{"formula": "Pb₇S₃Se₄", "sg": "Cm", "case": "neutral selenium on the sulfur site (site 2 of 3), 42-atom supercell", "xc": "GW (G₀W₀@r2SCAN)", "calculated widest gap near the Fermi level [eV]": 0.703, "calculated gap between filled and empty levels [eV]": 0.703}
{"formula": "Y₃GeTe₂", "sg": "C2/m", "xc": "PET-OMat-S (machine-learned potential)", "lowest optical phonon at the zone centre (negative if imaginary) [cm⁻¹]": 63.18}
{"formula": "Pd4Ni5", "sg": "I4/mmm", "case": "neutral Pd vacancy, 27-atom cell, Ni-rich", "xc": "HSE06 hybrid DFT", "remark": "doubtful: it includes the strain energy of another functional's geometry", "defect formation energy [eV]": -0.46}
{"formula": "HfCoSi", "sg": "P4/nmm", "case": "(100) surface, 11.1 Å film", "xc": "HSE06 hybrid DFT", "work function [eV]": 4.01}
{"formula": "SnGe₂Si₄", "sg": "Imm2", "case": "neutral germanium on the tin site (next to 2 Ge and 2 Si), 28-atom supercell, elemental reference states", "xc": "DFT (PBEsol)", "defect formation energy [eV]": -0.31}
{"formula": "TaSiC₂", "sg": "P4̄m2", "case": "neutral carbon on the silicon site, 32-atom supercell, elemental reference states", "xc": "PET-MAD-S 1.6 (machine-learned potential)", "defect formation energy [eV]": 4.74}
{"formula": "MgPd₄In₃", "sg": "I4/mmm", "case": "neutral palladium on the magnesium site, 32-atom supercell", "xc": "optB88-vdW", "density of states within about 0.4 eV of the Fermi level [states/eV per atom]": 0.360}
{"formula": "MgTi₂O₄", "sg": "I4₁/amd", "xc": "PBEsol+DMFT", "largest lasting moment of a d shell in the paramagnet [μB]": 0.391, "largest instantaneous moment of a d shell [μB]": 1.347}